tetragonal tungsten oxide WO₃ (P4/nmm) by PBEsol => formation energy -2.21 eV per atom [experiment: WO3 (P21/c): formation enthalpy = -199 kcal/mol]
Cr2Se2Te, sheet by r2SCAN+rVV10 (remark: doubtful: it includes the strain energy of another functional's geometry) => formation energy -0.58 eV per atom
orthorhombic MnCoPt₃Ni₃ intermetallic (Pmm2), 1 + 1 superlattice by PET-OMat-S (machine-learned potential) => volume 13.1 Å³ per atom
tetragonal Ti₂CoCu intermetallic (P4/nmm) by MS2 => net magnetic moment 0.33 μB per atom
tetragonal K₂Cu₂MnCdS₄ (P-4m2), 1 + 1 superlattice by optB86b-vdW+U => largest spin moment on one atom 4.471 μB
fcc Co by PBE => net magnetic moment 1.68 μB per atom [experiment: saturation moment per atom = 1.7 μB (close-packed cubic)]
ScTlSe2 (R-3m) by PBE => formation energy -1.26 eV per atom
monoclinic Cd₂ZnHgSe₂Te₂ (Pc), 2 + 2 superlattice by Stillinger-Weber (force field) => volume 29.3 Å³ per atom